{"compound": "CoPt2Ni3Si6", "space_group": "P4mm", "method": "PBEsol", "volume [Å³ per atom]": 12.4}
{"compound": "Ni5Co2Cu4", "space_group": "Cm", "method": "HSE06", "computed E_gap [eV]": 0.00}
{"compound": "orthorhombic Y3Co3Sn", "space_group": "Cmcm", "method": "MACE-MPA-0 (machine-learned potential)", "E_form [eV atom⁻¹]": -0.35}
{"compound": "orthorhombic SbGaO3", "space_group": "Pnma", "method": "r²SCAN", "threshold energy for strong absorption (10 per micrometer) [eV]": 3.078, "reflectance at 589 nm [%]": 20.77, "refractive index at 589 nm": 2.675, "k at 589 nm": 0.000, "refractive index at 193 nm": 2.356, "k at 193 nm": 1.649}
{"compound": "triclinic C23H11F5O2S2", "space_group": "P-1", "system": "2 GPa", "method": "r2SCAN+D3(BJ)", "lowest optical phonon frequency at Γ (imaginary shown as negative) [cm⁻¹]": 43.04}
{"compound": "trigonal TaPt2SSe5", "space_group": "P3m1", "method": "rVV10", "remark": "without LO-TO splitting", "highest Γ-point phonon frequency [cm⁻¹]": 301}
{"compound": "tetragonal Ba4CuAgAu2O8", "space_group": "I4/mmm", "system": "7.5 GPa", "method": "PBEsol", "remark": "doubtful: the average over energy may be far from the value at the Fermi level itself, and can even change the other way", "density of states N(E) averaged over approximately EF ± 0.4 eV [states/eV per atom]": 0.576}
{"compound": "monoclinic Sr2IrInO6", "space_group": "C2/m", "system": "(001) plane strained biaxially by +0.75%", "method": "HSE06", "net magnetic moment μ [Bohr magnetons per atom]": 0.20}
{"compound": "tetragonal Ta6Mo", "space_group": "I4/mmm", "system": "3 GPa", "method": "OFR2", "computed E_gap [eV]": 0.00}
{"compound": "hexagonal Hf6RuTeSe", "space_group": "P-6", "method": "r²SCAN", "E_form [eV atom⁻¹]": -0.59}
{"compound": "tetragonal BaYPdNiO5", "space_group": "P4mm", "system": "5 GPa", "method": "r²SCAN", "volume [Å³ per atom]": 12.4}
{"compound": "rhombohedral ZrWCSi", "space_group": "R3m", "method": "r²SCAN", "unit-cell edge length a [Å]": 3.272, "c [Å]": 18.84, "ρ_calc [g/cc]": 8.988, "average nearest-neighbor distance [Å]": 2.301}
{"compound": "orthorhombic TiSiGe", "space_group": "Amm2", "system": "(010) plane strained biaxially by +0.75%", "method": "HSE06", "computed E_gap [eV]": 0.00}
{"compound": "monoclinic TiWAl6", "space_group": "C2/m", "system": "+0.5% axial strain in the [100] direction", "method": "MACE-MPA-0 (machine-learned potential)", "strain energy per atom [meV/atom]": 0.302, "tension-positive uniaxial stress [GPa]": 1.296}
{"compound": "orthorhombic CoNiAl2", "space_group": "Pmma", "method": "PET-OMat-S (machine-learned potential)", "lowest optical phonon frequency at Γ (imaginary shown as negative) [cm⁻¹]": 82.74}
{"compound": "In3Al2N4Sb", "space_group": "R3m", "system": "at 3 GPa", "method": "LDA", "density of states N(E) averaged over approximately EF ± 0.2 eV [states/eV per atom]": 0.168}